[N12] monoclinic MoCaBa₂O₆ in C2/m: lowest Γ-point phonon frequency excluding acoustic modes (imaginary reported as negative) = 35.30 cm-1
[HISS] cubic ZnCu₄Er in F4̄3m, on the lattice of ScCu4Zn: calculated E_g = 0.00 eV
[DFT (PBEsol)] monoclinic NaI₂ in C2/m: average distance from the Na site to its 9 nearest neighbors = 3.621 angstrom
[HSE06 hybrid DFT] rhombohedral B₇P₂Bi₃Sb₂ in R3m, at 5 GPa: calculated E_g = 0.66 eV